Simulation summary

yttrium silver telluride (YAgTe₂) (P4̄2₁m); r²SCAN+rVV10; static relative permittivity: 17.2